r2SCAN+D4 gives CCl2Lu2 in R-3m, rhombohedral a static dielectric constant of 21.
r²SCAN gives indium titanate in Imm2, orthorhombic a static dielectric constant of 10.
HSE06 gives PbSb2O6-type calcium metaantimonate a static dielectric constant of 9.
r²SCAN gives rubidium tetrafluoroborate in R3m, rhombohedral a static dielectric constant of 4.
r2SCAN+rVV10 gives Cs3BiBr6 in C2/c a static dielectric constant of 9.
r²SCAN predicts that Cl5CsLi2Na2 in Amm2, orthorhombic has a static dielectric constant of 6.
r²SCAN predicts that CN4Th2 in Immm, orthorhombic has a static dielectric constant of 14.
r2SCAN+rVV10 predicts that zirconium tetrabromide in P2/c, monoclinic has a static dielectric constant of 6.
r²SCAN gives CsKNb2O6 in R3m, rhombohedral a static dielectric constant of 17.
r2SCAN+rVV10 predicts that PSSe2Tl in Cmmm, orthorhombic has a static dielectric constant of 15.
r²SCAN gives K2WO4 in C2/m a static dielectric constant of 7.
r2SCAN+rVV10 predicts that AgBi2ClSe3 in P2_1/m, monoclinic has a static dielectric constant of 71.